Computed values

Q: What does PBE0-D3(BJ)/SMD//B3LYP-D4 give for the acid hydrolysis reaction of SiF3-OGa(OH)2(H2O) with H3O⁺ (aqueous Si–O cleavage, Ga silicate cluster model) (3 further explicit waters, etchant at 1 mol/L, associative path) (remark: this method missed its lab check; the metal has fewer neighbors than in many solids, so may react far more easily than its film; the metal may hold too few waters; forms with a further bridge, which can be much lower, were left out)?
A: The ΔG‡ at 25 °C (maximum rise in G from the reactants or any prior minimum) is 42.8 kJ/mol and the log10(k_Eyring/s⁻¹) per bond at 25 °C with 1 mol/L etchant is 5.3.

Q: What does LC-ωPBE-D3(BJ)/SMD//B3LYP-D4 give for the aqueous cleavage of the Si-N bond of Si(OSiH3)(NH2)2-NHSiH3 (a cluster model of silicon oxynitride) by OH⁻ with N(CH3)4⁺ (3 further explicit waters, etchant at 1 mol/L, its parts already together, associative path) (remark: this method missed its lab check; probably overstates the barrier, as another protonated group would leave first; ωB97M-V's Si-N barriers are far below those from measured etch rates)?
A: The effective activation Gibbs energy at 25 °C (maximum rise above the lowest preceding minimum, reactants and off-path minima included) is 62.3 kJ/mol and the log₁₀(k_TST/s⁻¹) per bond (25 °C, [preassociated etchant] = 1 M) is 1.9.

Task: estimate the PBE0-D3(BJ)/SMD//B3LYP-D4 result for the Si etch reaction in which HF2⁻(aq) accompanied by NH4⁺(aq) cleaves the Si-Si bond of the model cluster SiF3-SiH3 (3 further explicit waters, etchant at 1 mol/L, its parts already together, associative path) (remark: this method missed its lab check).
Answer: ΔG‡ at 25 °C (maximum rise in G from the reactants or any prior minimum) 66.2 kJ/mol and log₁₀(k_TST/s⁻¹) per bond (25 °C, [preassociated etchant] = 1 M) 1.2

Q: What does PBE0-D3(BJ)/SMD//B3LYP-D4 give for the Al-N hydrolysis step in acidic wet etching of AlN (modeled by the AlCl2(H2O)-NHAl(OH)2(H2O) cluster) with aqueous H3O⁺ (3 further explicit waters, etchant at 1 mol/L, hydrolysis) (remark: this method missed its lab check; the metal has fewer neighbors than in many solids, so may react far more easily than its film; the metal may hold too few waters; ωB97M-V's barriers on metals are below measured ones; forms with a further bridge, which can be much lower, were left out)?
A: The ΔG‡ at 25 °C (maximum rise in G from the reactants or any prior minimum) is 55.2 kJ/mol and the log10(k_Eyring/s⁻¹) per bond at 25 °C with 1 mol/L etchant is 3.1.

Task: estimate the r2SCAN-D4/SMD//B3LYP-D4 result for the aqueous cleavage of the Si-O bond of Si(OH)3-OC2H5 (a cluster model of deposited SiO2) by water (helped by H3PO4) (3 further explicit waters, etchant at 1 mol/L, associative path) (remark: this method missed its lab check).
Answer: ΔG‡ at 25 °C (maximum rise in G from the reactants or any prior minimum) 60.7 kJ/mol and log10(k_Eyring/s⁻¹) per bond at 25 °C with 1 mol/L etchant 2.2

Task: estimate the r2SCAN-D4/SMD//B3LYP-D4 result for B–O bond cleavage in B(OH)2-OSi(OH)3 (a borosilicate glass cluster model) by HF in aqueous solution (1 further explicit water, etchant at 1 mol/L, associative path) (remark: this method missed its lab check).
Answer: ΔG‡ at 25 °C (maximum rise in G from the reactants or any prior minimum) 60.5 kJ/mol and log10(k_Eyring/s⁻¹) per bond at 25 °C with 1 mol/L etchant 2.2

Task: estimate the ωB97M-V/SMD//B3LYP-D4 result for aqueous-phase oxidation by peroxyacetic acid of the Si-Si bond in silicon modeled as a Si(OH)3-SiH2SiH3 cluster (3 further explicit waters, etchant at 1 mol/L, multistep oxidation) (remark: this method missed its lab check).
Answer: ΔG‡ at 25 °C (maximum rise in G from the reactants or any prior minimum) 74.4 kJ/mol, log10(k_Eyring/s⁻¹) per bond at 25 °C with 1 mol/L etchant -0.2 and per-bond log_10(k_TST/L mol⁻¹ s⁻¹) at 25 °C in the dilute limit -0.2

Q: What does ωB97M-V/SMD//B3LYP-D4 give for Sn–O bond cleavage in Sn(OH)2F-OSn(OH)3 (a cluster model of SnO2) by HF2⁻ in aqueous solution (3 further explicit waters, etchant at 1 mol/L, an alternative to the lowest path found, a path on which the metal first binds the new group) (remark: this method missed its lab check; the metal has fewer neighbors than in many solids, so may react far more easily than its film; the metal may hold too few waters; ωB97M-V's barriers on metals are below measured ones; forms with a further bridge, which can be much lower, were left out)?
A: The ΔG‡ at 25 °C (maximum rise in G from the reactants or any prior minimum) is 78.0 kJ/mol.

Q: What does ωB97M-V/SMD//B3LYP-D4 give for the Si–C bond-breaking reaction of SiF3-CH2SiH3 (a cluster modeling SiC or SiCO) with NH2O⁻ in water (3 further explicit waters, etchant at 1 mol/L, associative path) (remark: this method missed its lab check)?
A: The effective activation Gibbs energy at 25 °C (maximum rise above the lowest preceding minimum, reactants and off-path minima included) is 127.6 kJ/mol, the log10(k_Eyring/s⁻¹) per bond at 25 °C with 1 mol/L etchant is -9.6 and the per-bond log_10(k_TST/L mol⁻¹ s⁻¹) at 25 °C in the dilute limit is 2.6.

Q: What does PBE0-D3(BJ)/SMD//B3LYP-D4 give for the cleavage of the Ge-H bond of GeH(SiH3)2-H (a cluster model of SiGe) by F⁻ with NH4⁺ in aqueous solution (3 further explicit waters, etchant at 1 mol/L, its parts already together, direct path with no adduct) (remark: this method missed its lab check; ωB97M-V's barriers for Ge and SiGe are far above those from measured etch rates)?
A: The ΔG‡ at 25 °C (maximum rise in G from the reactants or any prior minimum) is 142.8 kJ/mol and the log₁₀(k_TST/s⁻¹) per bond (25 °C, [preassociated etchant] = 1 M) is -12.2.

Task: estimate the r2SCAN-D4/SMD//B3LYP-D4 result for the oxidative attack of H2O2 on the Si–Si bond of Si(OH)3–SiH2OH (a cluster representing silicon) in water (3 further explicit waters, etchant at 1 mol/L, an alternative to the lowest path found, multistep oxidation) (remark: this method missed its lab check).
Answer: ΔG‡ at 25 °C (maximum rise in G from the reactants or any prior minimum) 57.9 kJ/mol

Task: estimate the ωB97M-V/SMD//B3LYP-D4 result for hydrolysis of the Ge–O bond of Ge(OH)3-OSiH3 (a cluster model of SiGe oxide) in aqueous solution (2 further explicit waters, in pure water, associative path) (remark: this method missed its lab check).
Answer: ΔG‡ at 25 °C (maximum rise in G from the reactants or any prior minimum) 62.4 kJ/mol and decadic logarithm of the Eyring–Polanyi rate per bond in s⁻¹ at 25 °C in neat water 1.9

Q: What does ωB97M-V/C-PCM//B3LYP-D4 give for the solution-phase oxidation by HO2⁻ of the Ge–Si linkage in GeHF2–SiH3 (a cluster mimicking SiGe, with water as solvent) (3 further explicit waters, etchant at 1 mol/L, multistep oxidation) (remark: this method missed its lab check; counts from a minimum that may not be reached; ωB97M-V's barriers for Ge and SiGe are far above those from measured etch rates)?
A: The effective activation Gibbs energy at 25 °C (maximum rise above the lowest preceding minimum, reactants and off-path minima included) is 67.1 kJ/mol and the log10(k_Eyring/s⁻¹) per bond at 25 °C with 1 mol/L etchant is 1.0.

Q: What does ωB97M-V/SMD//B3LYP-D4 give for the aqueous cleavage of the Si-O bond of SiF3-OSi(OH)3 (a cluster model of SiO2) by F⁻ (1 further explicit water, etchant at 1 mol/L, associative path) (remark: this method missed its lab check; with so few waters the barrier may be far off)?
A: The ΔG‡ at 25 °C (maximum rise in G from the reactants or any prior minimum) is 70.4 kJ/mol and the log10(k_Eyring/s⁻¹) per bond at 25 °C with 1 mol/L etchant is 0.5.

Task: estimate the ωB97M-V/SMD//B3LYP-D4 result for H2O2/HF oxidation of the Ge-Ge bond in Ge(OH)3-GeH3, a cluster model of germanium, in water (3 further explicit waters, etchant at 1 mol/L, its parts already together, multistep oxidation) (remark: this method missed its lab check; B3LYP-D4 and ωB97M-V disagree, so the saddle may be misplaced; ωB97M-V's barriers for Ge and SiGe are far above those from measured etch rates).
Answer: ΔG‡ at 25 °C (maximum rise in G from the reactants or any prior minimum) 125.8 kJ/mol and log₁₀(k_TST/s⁻¹) per bond (25 °C, [preassociated etchant] = 1 M) -9.2

Task: estimate the LC-ωPBE-D3(BJ)/SMD//B3LYP-D4 result for the aqueous oxidation of the Si-As bond of SiH2(OH)-AsH2 (a cluster model of arsenic-doped silicon) by H2O2 with F⁻ (3 further explicit waters, etchant at 1 mol/L, its parts already together, multistep oxidation) (remark: this method missed its lab check).
Answer: ΔG‡ at 25 °C (maximum rise in G from the reactants or any prior minimum) 100.9 kJ/mol and log₁₀(k_TST/s⁻¹) per bond (25 °C, [preassociated etchant] = 1 M) -4.9

Q: What does PBE0-D3(BJ)/SMD//B3LYP-D4 give for HCl-induced splitting of AlCl2(H2O)-NHAl(OH)2(H2O) (AlN model cluster) at its Al–N bond under aqueous conditions (3 further explicit waters, etchant at 1 mol/L, its parts already together, a path on which the metal first binds the new group) (remark: this method missed its lab check; a structure keeps a stray imaginary mode; the metal has fewer neighbors than in many solids, so may react far more easily than its film; the metal may hold too few waters; ωB97M-V's barriers on metals are below measured ones; forms with a further bridge, which can be much lower, were left out)?
A: The ΔG‡ at 25 °C (maximum rise in G from the reactants or any prior minimum) is 80.5 kJ/mol and the log₁₀(k_TST/s⁻¹) per bond (25 °C, [preassociated etchant] = 1 M) is -1.3.

Q: What does PBE0-D3(BJ)/SMD//B3LYP-D4 give for wet-chemical oxidation of the Si-Si bond in the SiGe model cluster SiF3-Si(SiH3)2GeH3 by aqueous HO2⁻ (3 further explicit waters, etchant at 1 mol/L, an alternative to the lowest path found, multistep oxidation) (remark: this method missed its lab check; rough, as a constrained structure stands in for a saddle)?
A: The ΔG‡ at 25 °C (maximum rise in G from the reactants or any prior minimum) is 72.2 kJ/mol.

Q: What does LC-ωPBE-D3(BJ)/SMD//B3LYP-D4 give for the aqueous cleavage of the Si-H bond of SiH-H on an edge of a ten-atom cage cut from silicon and capped with H, as on a (100) face (a cluster model of silicon) by F⁻ with NH4⁺ (3 further explicit waters, etchant at 1 mol/L, its parts already together, direct path with no adduct) (remark: this method missed its lab check; a lower path may exist)?
A: The ΔG‡ at 25 °C (maximum rise in G from the reactants or any prior minimum) is 100.2 kJ/mol and the log₁₀(k_TST/s⁻¹) per bond (25 °C, [preassociated etchant] = 1 M) is -4.8.

Q: What does r2SCAN-D4/SMD//B3LYP-D4 give for H3O⁺-assisted cleavage of the Sc–N bond by HF in water for the ScF2(H2O)-NHSc(OH)2(H2O) cluster model of ScN (3 further explicit waters, etchant at 1 mol/L, its parts already together, a path on which the metal first binds the new group) (remark: this method missed its lab check; the metal has fewer neighbors than in many solids, so may react far more easily than its film; the metal may hold too few waters; ωB97M-V's barriers on metals are below measured ones; forms with a further bridge, which can be much lower, were left out)?
A: The ΔG‡ at 25 °C (maximum rise in G from the reactants or any prior minimum) is 50.5 kJ/mol and the log₁₀(k_TST/s⁻¹) per bond (25 °C, [preassociated etchant] = 1 M) is 3.9.

Q: What does r2SCAN-D4/SMD//B3LYP-D4 give for aqueous Si-N bond rupture in the Si(OSiH3)2(NH2)-NHSiH3 cluster model of Si oxynitride with H2PO4⁻ as the etching species (3 further explicit waters, etchant at 1 mol/L, associative path) (remark: this method missed its lab check; probably overstates the barrier, as another protonated group would leave first; ωB97M-V's Si-N barriers are far below those from measured etch rates)?
A: The ΔG‡ at 25 °C (maximum rise in G from the reactants or any prior minimum) is 41.1 kJ/mol and the log10(k_Eyring/s⁻¹) per bond at 25 °C with 1 mol/L etchant is 5.6.

Task: estimate the ωB97M-V/C-PCM//B3LYP-D4 result for the breaking of the Si-N bond by H2PO4⁻(aq) in SiN_x modeled as the cluster Si(NHSiH3)(OH)2-NHSiH3 (3 further explicit waters, etchant at 1 mol/L, an alternative to the lowest path found, associative path) (remark: this method missed its lab check; ωB97M-V's Si-N barriers are far below those from measured etch rates).
Answer: ΔG‡ at 25 °C (maximum rise in G from the reactants or any prior minimum) 59.5 kJ/mol

Task: estimate the r2SCAN-D4/SMD//B3LYP-D4 result for the oxidation of the Si–Si bond in the silicon cluster model SiHF2-SiH3 by ClO⁻ in aqueous solution (3 further explicit waters, etchant at 1 mol/L, multistep oxidation) (remark: this method missed its lab check; another path, with a much lower barrier, may be taken instead; a deeper minimum may come first, from which it would be higher; rough, as its top isn't a saddle; only the oxidant's O transfer was searched, and its Cl transfer may be much faster).
Answer: ΔG‡ at 25 °C (maximum rise in G from the reactants or any prior minimum) 32.5 kJ/mol and log10(k_Eyring/s⁻¹) per bond at 25 °C with 1 mol/L etchant 7.1

Q: What does PBE0-D3(BJ)/SMD//B3LYP-D4 give for the aqueous cleavage of the Si-Si bond of SiF2-Si on an edge of a ten-atom cage cut from silicon and capped with H, as on a (100) face (a cluster model of silicon) by acid hydrolysis with H3O⁺ (3 further explicit waters, etchant at 1 mol/L, a second alternative to the lowest path found, direct path with no adduct) (remark: this method missed its lab check; probably too high, as the hydronium must stay beside the bond)?
A: The ΔG‡ at 25 °C (maximum rise in G from the reactants or any prior minimum) is 137.8 kJ/mol.